compound, case, functional, remark, result
bare non-crystalline InGaZnO4, "Ga atom (in C4H10Ga; bonded to 2 C, and to 2 O of the surface) of reacted GaEt3 (split into C4H10Ga (on O) and C2H5 (on Ga)), adsorbed at an areal density of 0.86/nm²", r2SCAN+rVV10, "one small patch, and a learned potential made the glass; other products may be lower", shortest bond length Ga-C 1.96 Å; longest bond length Ga-C 1.99 Å; shortest bond length Ga-O (to the surface) 1.93 Å; longest bond length Ga-O (to the surface) 2.01 Å; height above the adsorbate-free surface's top heavy atom 0.1 Å
"dried a-SiO2 with strained, exposed Si atoms and 1.4 free OH groups per nm²", "Ga atom (in C4H10Ga; bonded to 2 C, and to O of the surface) of reacted GaEt3 (split into C4H10Ga (on O) and C2H5 (on Si)), adsorbed at an areal density of 0.69/nm²", r2SCAN+rVV10, "one small patch, and a learned potential made the glass; the surface is metastable, as it has a lower form; other products may be lower", shortest bond length Ga-C 1.94 Å; longest bond length Ga-C 1.96 Å; bond length Ga-O (to the surface) 1.83 Å; height above the adsorbate-free surface's top heavy atom 0.2 Å
"Si(100)-2×1 surface saturated with H–Si–Si–OH dimers, all oriented the same way within a row", "Ga atom (bonded to 3 C, and to O of the surface) of intact adsorbed GaEt3, adsorbed at an areal density of 0.85/nm²", r2SCAN+rVV10, -, shortest bond length Ga-C 1.98 Å; longest bond length Ga-C 2.00 Å; bond length Ga-O (to the surface) 2.16 Å; height above the adsorbate-free surface's top heavy atom 1.7 Å
clean Mo(110), "Ga atom (in C2H6Ga; bonded to 2 C, and to 4 Mo of the surface) of the adsorbed product of the step GaMe3 → GaMe2* + Me*, adsorbed at an areal density of 0.89/nm²", r2SCAN+rVV10, the product may have lower forms, shortest bond length Ga-C 1.97 Å; longest bond length Ga-C 2.05 Å; shortest bond length Ga-Mo (to the surface) 2.61 Å; longest bond length Ga-Mo (to the surface) 3.13 Å; height above the adsorbate-free surface's top heavy atom 2.1 Å